{"formula": "hexagonal TaAl2", "sg": "P6222", "xc": "DFT (PBEsol)", "a [Å]": 4.973, "c-axis length [Å]": 6.921, "density [g/cm³]": 7.893, "average nearest-neighbour interatomic distance [Å]": 2.705, "minimum distance from Ta to its nearest neighbors [Å]": 2.705, "maximum first-shell Ta–neighbour separation r_max [Å]": 2.895}
{"formula": "monoclinic Ga2Al3NP4", "sg": "Cm", "case": "-1% biaxial strain in the (100) plane", "xc": "revPBE+D3", "calculated minimum direct band gap [eV]": 1.194}
{"formula": "In2BAlSbAs3", "sg": "Cm", "xc": "MACE-MPA-0 (machine-learned potential)", "Hill-averaged shear modulus GH [GPa]": 18.82, "Young's modulus (Voigt–Reuss–Hill average) [GPa]": 50.63}
{"formula": "Ti4CN3", "sg": "R-3m", "case": "-4.5% biaxial strain in the (0001) plane, other dimensions held", "xc": "PET-OMAD-S (machine-learned potential)", "total energy per atom referenced to zero strain [meV/atom]": 81.76, "mean in-plane stress (negative in compression) [GPa]": -33.86}